Simulation summary

r2SCAN run on low-density a-InGaZnO4 model with ρ = 5.24 g·cm⁻³, O atom (bonded to 1 In, 1 Ga and 1 Zn; 3.87 Å from the defect) at interstitial H (charge +1; as a hydroxyl; nearest metals Ga at 2.3 Å, Zn at 2.5 Å, In at 2.6 Å, Ga at 2.8 Å and Zn at 3.4 Å) (remark: such values missed their lab check; a learned potential made the glass; includes a lasting rearrangement of the glass) finished: ¹⁷O quadrupolar coupling constant C_Q = 5.05 MHz, electric-field-gradient (EFG) asymmetry η = 0.42